formula, system, functional, remark, ΔBE(Mg 2p3/2) vs. the substrate peak [eV]
bare MgO(100) surface, "surface Mg atom (bonded to 5 O, and to F of the adsorbate; level with the adsorbate-free surface's top heavy atom; one of 2 alike) beside intact adsorbed CF2, surface concentration Γ = 0.71 nm⁻²", HSE06 ΔSCF on r2SCAN+rVV10 geometries, "its lab check passed, but had no case like this; at best metastable, as a reacted form is lower", 1.11